compound  space group  method  DOS at the Fermi level [per eV per atom]
Y4ZnGa3  Pmm2  r2SCAN meta-GGA  0.67
Co$_{3}$Fe$_{5}$  Pmmm, No. 47  r2SCAN meta-GGA  0.29
BaNi3P3  Pm-3n  r2SCAN meta-GGA  0.68
Ni$_{16}$Zr$_{3}$Y$_{5}$As$_{12}$  P$\bar{6}$2m, No. 189  r2SCAN meta-GGA  0.50
Ir$_{2}$PtTe$_{6}$  C2/m, No. 12  r2SCAN+rVV10  0.32
AlPd$_{12}$V$_{3}$  P4/mmm, No. 123  r2SCAN meta-GGA  0.70
Al$_{11}$AuMg$_{17}$  Cm, No. 8  r2SCAN meta-GGA  0.32
Ti5SnSi2  I4/mcm  r2SCAN meta-GGA  0.76